Calculated properties

Crystal, Space group, System, Method, Remark, Result
disilicon dinitride oxide (Si2N2O), No. 36, "Ni-on-Si substitution (Ni(Si)), total spin moment of 3 μB in the -1 charge state and 2 μB in the -2 charge state", DFT-HSE06, -, trap level E_t − E_v (-2/-1) 3.37 eV; trap depth E_c − E_t (-2/-1) 3.23 eV
"Zn0.67Mg0.33O (wurtzite), Ca content 16.7% of cation sites", -, "stress-free, Zn24Mg16Ca8O48 SQS supercell, one configuration, monodomain", DFT-PBEsol, not checked against measurements, "33 component of the piezoelectric stress tensor e 1.73 C/m²; 31 component of the piezoelectric stress tensor e -0.61 C/m²; 15 component of the piezoelectric stress tensor e -0.41 C/m²; e31,f piezoelectric coefficient of a substrate-clamped film -1.88 C/m²"
SiCl on Mo3Si(110) with Si termination and an C precoverage of 8.9 per nm², -, lateral cell area: 1.35 nm², rev-vdW-DF2, "the surface itself rearranges; the layer rearranges into a higher form than its reference, and a lower one may exist; may include a further rebuilding of the surface", "shortest bond from adsorbate Si to surface Si 2.33 Å; d_min(Si–Mo), adsorbate Si to surface Mo 2.65 Å; d_Si–Cl of the adsorbed species 2.10 Å"
α-cristobalite SiO2(101) with 4.9 single silanols per nm², -, "loss peak (mostly the antisymmetric deformation of CH3 bonded to Si) in the infrared difference spectrum (after less before, reacting groups only, field normal to the surface, 20 cm-1 line width) of the step O-SiMe3* + Al2Me6 → O-Al2Me5* + SiMe4 (earlier: SiMe3(NMe2) binds at O-H and loses NMe2 as HNMe2), 1.6 nm² cell", r2SCAN+rVV10, not checked against measurements; the product may have lower forms, "loss of infrared intensity per cell, expressed as that of a single line of equal height 8.3 km/mol"
corundum (alumina), -, "Zr–Zr defect pair (Zr(Al)–Zr(Al)), ground-state structure at each charge state q", DFT-HSE06, the supercell may bias an open shell's anisotropy; not checked against measurements, "ΔE_f (q = +1, E_F = E_VBM) at a hydrostatic volume change ΔV/V_0 = -1.5% 540 meV; ΔE_f (q = +1, E_F = E_VBM) at a hydrostatic volume change ΔV/V_0 = +1.5% -521 meV; change in defect formation energy at -2% biaxial strain in the (001) plane for charge state +1, with the Fermi level at the VBM 1415 meV; change in defect formation energy at +2% biaxial strain in the (001) plane for charge state +1, with the Fermi level at the VBM -1118 meV; E_form(ε = -1%) − E_form(ε = 0), uniaxial σ ∥ [100], q = +1, E_F = E_V, lowest-energy orientation 242 meV; E_form(ε = +1%) − E_form(ε = 0), uniaxial σ ∥ [100], q = +1, E_F = E_V, lowest-energy orientation -201 meV"
"one Mo adatom at the A step of Zr(0001), the step with a square microfacet", -, -, transition-state theory on RPBE with PBEsol's prefactor, "the same calculation in r2SCAN+rVV10 missed its lab check on barriers; the slab's magnetism may be an artefact; the prefactor is assumed, and may be tenfold off", step-down rate per path via exchange with a step-edge atom at 25 °C 1.6e+11 s⁻¹
amorphous In-Ga-Zn oxide (In:Ga:Zn = 3:1:1), -, metal with a share of the trapped electrons at an O vacancy (charge 0), HSE06 on r2SCAN geometries, "such values missed their lab check, which had only other elements; a learned potential made the glass; some sites may ionize in a larger cell; some sites aren't minima in HSE06; some sites include a lasting rearrangement of the glass", average absolute ¹¹⁵In quadrupole coupling constant C_Q over 39 sites occupied by In 242 MHz; minimum magnitude of the ¹¹⁵In quadrupolar coupling constant C_Q over 39 In sites 100 MHz; maximum magnitude of the ¹¹⁵In quadrupolar coupling constant C_Q over 39 In sites 554 MHz; SD (1σ) of abs(C_Q) for ¹¹⁵In over 39 In sites 100 MHz; mean absolute nuclear quadrupole coupling constant C_Q of indium-115 across the 6 sites with 3 bonded oxygen neighbours 324 MHz; mean absolute nuclear quadrupole coupling constant C_Q of indium-115 across the 24 sites with 4 bonded oxygen neighbours 238 MHz
vacuum-separated ZrO2 (011) slab containing 8 cation planes and constructed from the non-centrosymmetric orthorhombic structure (space group Pca2_1), -, "ε_biaxial = -1.5%, bare slab, polar axis ∥ [001]", r2SCAN+rVV10, not checked against measurements, relative energy of the identically strained bulk counterpart (unstrained monoclinic P21/c bulk taken as zero) 52.6 meV per cation